DFT results

Within the study of a defect (r2SCAN+rVV10, against HSE06's band edges), hydrogen in an interstitial position (Hᵢ) in ordered Na₁.₅Li₁.₅Sb [No. 156] is found to have a defect formation energy at mid-gap under the most favorable growth conditions of 0.97 eV.
Within r2SCAN+rVV10, Rb₂Sr₂Ca₅ [No. 129] (remark: the magnetic order is undecided) is found to have a magnetization M of 0.06 μB per atom.
Within DFT (r2SCAN), Ta₂CSe [No. 164] is found to have a shear modulus of 46 GPa and an elastic modulus of 113 GPa.
Within the study of a defect (r2SCAN, along one configuration coordinate), As on Se's site in KTlSe2 [I4/mcm] is found to have an acceptor emission bandwidth at RT of 0.30 eV and a defect electron-phonon coupling strength (Huang-Rhys S) of 26.3.
Within RPBE, the (001) surface of Rh2BiSb [Amm2] is found to have an adsorption energy of atomic hydrogen at the GGA-RPBE level of -0.16 eV.
Within DFT (r2SCAN), the dilute limit of La doping in LaAg₃₅ [No. 187] is found to have a solute-vacancy binding energy of 0.42 eV.
Within r2SCAN+rVV10, ZnGeS₂ [No. 164] is found to have a ΔHf of -0.51 eV/atom.
Ti₃InGa₂ [No. 51] was studied in DFT (r2SCAN), where its max. atomic moment equals 0.52 μ_B, its saturation magnetisation μ_0M_s equals 0.00 T, its abs(P(EF)) equals 0.00 % and its magnetic energy difference ΔE = E_other − EFM (lowest-energy other order) equals -4 meV per magnetic atom.
The (010) surface of BiHgO2Cl [C2/c] was studied in r2SCAN+D4, where its E_vac − E_VBM equals 6.84 eV.
BaY2O4 [Pnma] was studied in DFT (r2SCAN), where its conduction-band effective mass equals 0.67 m_e.
BaAlC [No. 166] was studied in r2SCAN+rVV10, where its V/N equals 27.4 A^3/atom.
Within r2SCAN+rVV10, KTlBaPt₂Ir₄B₇N₇Te₁₂ [No. 143] is found to have a ΔHf of -0.83 eV/atom.
Al₃BC [No. 185] was studied in hybrid DFT (HSE06), where its calculated Eg equals 1.04 eV.
Within r2SCAN+rVV10, NaSiO(OH)₃ [No. 198] is found to have a V/N of 10.4 A^3/atom.
Within DFT (r2SCAN), Ti2Mo4CoAl [R-3m] is found to have a magnetization M of 0.00 μB per atom.
InTeCl (indium telluride chloride) [No. 198] was studied in r2SCAN+rVV10, where its magnetization M equals 0.00 μB per atom.
Within r2SCAN+rVV10, CsKAgSeCl [No. 36] is found to have a magnetization M of 0.00 μB per atom.
A phosphorus-for-sulfur substitution (PS) in Li₄Hg₂Al₂SiS₉ [No. 5] was studied in the study of a defect (r2SCAN, against HSE06's band edges), where its defect formation energy at mid-gap under the most favorable growth conditions equals 0.89 eV.
ordered IrAsTe₀.₅Se₀.₅ [No. 4] was studied in r2SCAN+rVV10, where its V/N equals 18.7 A^3/atom.
Within DFT (r2SCAN), the Mg₉Be(511) surface [No. 59] is found to have a work function Φ of 3.79 eV.
CoNi2 [P-3m1] was studied in OFR2, where its V/N equals 10.4 A^3/atom.
KNa₂LaPd₆B₂ [No. 191] was studied in DFT (r2SCAN), where its ΔHf equals -0.41 eV/atom.
Within DFT (r2SCAN), the inverse Heusler Fe₂CoSi(110) surface [No. 216] is found to have a work function Φ of 4.78 eV.
Within DFT (r2SCAN), the ordered TiSe₁.₅S₀.₅(011̄2) surface [No. 166] is found to have a work function Φ of 5.85 eV.